Computed values

r²SCAN predicts that Mn$_2$FeRu$_5$ (P4/mmm) has a magnetic moment of 0.0 μB per atom.
PBEsol gives MgZr$_8$Al$_2$Pb$_4$N$_4$ (Pm) a magnetic moment of 0.0 μB per atom.
r²SCAN gives Rb$_2$Sr$_2$TiNb$_2$O$_{10}$ (Ccc2) a magnetic moment of 0.0 μB per atom.
r²SCAN gives β-CrPO$_4$ a magnetic moment of 0.0 μB per atom.